DFT results

We ran DFT (r2SCAN) on H in an interstitial position in Ta3N5 (tantalum(V) nitride) [Cmcm, no. 63] and found that its QTAIM charge of the H atom with the defect in the +1 charge state is 0.40 e.
When a substitutional H impurity at the O site in WO3 (tungsten(VI) oxide) [P21/c, no. 14] (on the 4e site with 2 W neighbours at a mean 1.91 Å) is calculated with DFT (r2SCAN), the QTAIM charge of the H atom with the defect in the +1 charge state is -0.48 e.